Simulation summary

Q: What does GW (G0W0@PBE) give for OsTeSe (Pmn21) (on the lattice of FeTeSe)?
A: The calculated smallest direct gap is 1.220 eV.

Task: estimate the PBE0 result for B2NP (R3m).
Answer: calculated smallest direct gap 3.013 eV

Q: What does PW91 give for ScNbN2O (Cmmm) (+1% uniaxial strain along [010])?
A: The calculated smallest direct gap is 1.612 eV.

Q: What does r²SCAN give for ScAlGaN3 (C2/c)?
A: The calculated smallest direct gap is 2.695 eV.

Q: What does HSE06@PBE give for a sheet of HfZrO4?
A: The calculated smallest direct gap is 6.700 eV.

Q: What does HSE give for Al4Se3S (P3m1) (on the lattice of Ga4Se3S)?
A: The calculated smallest direct gap is 2.587 eV.

Q: What does PBE0+D3(BJ) give for ordered Ca0.5Sr0.5TiO3 (Pmm2) (on the lattice of CaSrHf2O6)?
A: The calculated smallest direct gap is 4.540 eV.

Q: What does HSE06@PBE give for ordered Cd0.5Zn0.5S0.75Se0.25 (P3m1) (+3.6% uniaxial strain along [1-100])?
A: The calculated smallest direct gap is 1.551 eV.